Simulation summary

Calculations on the orthorhombic Sn4Co (010) surface (space group Ccce) with RPBE yield a ΔE_H (RPBE) of 0.43 eV, a RPBE-calculated adsorption energy E_ads for OH of 0.32 eV and a RPBE adsorption energy of H relative to that of OH of 0.11 eV.
Calculations on the trigonal Sn2Hf5 (11-20) surface (space group P-3m1) (slab: large) with RPBE yield a ΔE_H (RPBE) of -1.06 eV.
Calculations on the orthorhombic Cu2Ti (010) surface (space group Cmcm) (slab: large) with RPBE yield a ΔE_H (RPBE) of -0.377 eV.
Calculations on the (112) surface of La2UTe4 (space group I-42d) with RPBE yield a ΔE_H (RPBE) of -0.29 eV, a ΔE_Cl (RPBE) of -2.29 eV and a DFT-RPBE ΔΔE_ads(H − Cl) of 2.00 eV.
With RPBE, we obtain for Mg2Cu3Si (space group P63/mmc) a ΔE_H (RPBE) of -0.16 eV.
With RPBE, we obtain for the orthorhombic Au7Rb3 (110) surface (space group Cmmm) (slab: large) (remark: relaxed again to a volume 9% larger than its try's) a ΔE_H (RPBE) of -0.33 eV, a RPBE-calculated adsorption energy E_ads for OOH of 3.064 eV and a RPBE adsorption energy of H relative to that of OOH of -3.39 eV.
Calculations on monoclinic Hf8C4N3 (space group C2/m) with RPBE yield a ΔE_H (RPBE) of -0.512 eV.
With RPBE, we obtain for the tetragonal CdAg2GeTe4 (110) surface (space group I-4) (remark: relaxed again to a volume 10% larger than its try's) a ΔE_H (RPBE) of 0.60 eV.
Calculations on the (023) surface of HfTa2N4 (space group Cmcm) with RPBE yield a ΔE_H (RPBE) of -0.928 eV.
With RPBE, we obtain for the rhombohedral AgPt4 (0001) surface (space group R-3m) a ΔE_H (RPBE) of -0.37 eV, a ΔE_S (RPBE) of -1.576 eV and a DFT-RPBE ΔΔE_ads(H − S) of 1.20 eV.
Calculations on the orthorhombic Mn11Ge8 (100) surface (space group Pnma) with RPBE yield a ΔE_H (RPBE) of -0.65 eV, a ΔE_S (RPBE) of -1.66 eV and a DFT-RPBE ΔΔE_ads(H − S) of 1.01 eV.
Calculations on the monoclinic Cd3Se2S (010) surface (space group Cc) with RPBE yield a ΔE_H (RPBE) of 1.08 eV.
With RPBE, we obtain for the trigonal Ga2AuPt (110) surface (space group P-3m1) a ΔE_H (RPBE) of 0.14 eV.
With RPBE, we obtain for the orthorhombic Sn3Ba2Sb6 (001) surface (space group Pnma) a ΔE_H (RPBE) of 0.33 eV.
Calculations on the monoclinic Ir5Cr (001) surface (space group C2/m) (slab: large) with RPBE yield a ΔE_H (RPBE) of -0.515 eV.
With RPBE, we obtain for the trigonal In2Mg7 (2-1-11) surface (space group P-31m) a ΔE_H (RPBE) of -0.08 eV.
Calculations on orthorhombic BiPd3 (space group Pmma) with RPBE yield a ΔE_H (RPBE) of -0.42 eV, a ΔE_O (RPBE) of 1.83 eV and a DFT-RPBE ΔΔE_ads(H − O) of -2.25 eV.
Calculations on the (112) surface of LaCu2Sb2 (space group P4/nmm) (slab: large) with RPBE yield a ΔE_H (RPBE) of -0.412 eV, a RPBE-calculated adsorption energy E_ads for CO of -0.56 eV and a RPBE adsorption energy of H relative to that of CO of 0.15 eV.
With RPBE, we obtain for the (100) surface plane of iridarsenite (iridium diarsenide) (space group P21/c) a ΔE_H (RPBE) of -0.16 eV.
Calculations on the hexagonal Zr4SiC2 (0001) surface (space group P63/mmc) (slab: large) with RPBE yield a ΔE_H (RPBE) of -1.25 eV.
Calculations on the hexagonal NiWP2 (10-14) surface (space group P63/mmc) with RPBE yield a ΔE_H (RPBE) of -0.69 eV.
Calculations on the orthorhombic Pd4La3P4 (001) surface (space group Immm) (slab: large) with RPBE yield a ΔE_H (RPBE) of -0.185 eV.
Calculations on the cubic Pd7Li (111) surface (space group Fm-3m) with RPBE yield a ΔE_H (RPBE) of -0.55 eV, a ΔE_S (RPBE) of -1.65 eV and a DFT-RPBE ΔΔE_ads(H − S) of 1.10 eV.
With RPBE, we obtain for the tetragonal GaCo5Ti2B2 (110) surface (space group P4/mbm) a ΔE_H (RPBE) of -0.39 eV, a ΔE_N (RPBE) of -1.47 eV and a DFT-RPBE ΔΔE_ads(H − N) of 1.07 eV.
Calculations on the cubic PtGeTe (100) surface (space group P213) with RPBE yield a ΔE_H (RPBE) of -0.12 eV.
Calculations on the Fe2P-type Pt2Ge (11-21) surface with RPBE yield a ΔE_H (RPBE) of -0.45 eV, a RPBE-calculated adsorption energy E_ads for OH of 0.40 eV and a RPBE adsorption energy of H relative to that of OH of -0.85 eV.
Calculations on the monoclinic Mn6N (131) surface (space group C2/m) with RPBE (remark: relaxed again to a b axis 10% shorter than its try's) yield a ΔE_H (RPBE) of -0.54 eV.
Calculations on the cubic Pd3ErS4 (211) surface (space group Pm-3n) with RPBE yield a ΔE_H (RPBE) of 0.11 eV.
With RPBE, we obtain for the orthorhombic Zn2IrCa3 (101) surface (space group Pnma) a ΔE_H (RPBE) of -0.44 eV, a ΔE_O (RPBE) of -2.20 eV and a DFT-RPBE ΔΔE_ads(H − O) of 1.76 eV.
With RPBE, we obtain for monoclinic Au7Ag3 (space group C2/m) a ΔE_H (RPBE) of 0.238 eV, a RPBE-calculated adsorption energy E_ads for CO of -0.04 eV and a RPBE adsorption energy of H relative to that of CO of 0.28 eV.
With RPBE, we obtain for the orthorhombic PbIn6Ni3 (001) surface (space group Pmmn) (slab: large) a ΔE_H (RPBE) of 0.16 eV, a ΔE_S (RPBE) of -0.78 eV and a DFT-RPBE ΔΔE_ads(H − S) of 0.94 eV.
Calculations on the orthorhombic BeHg2Te3 (100) surface (space group Cmc21) with RPBE yield a ΔE_H (RPBE) of 1.22 eV.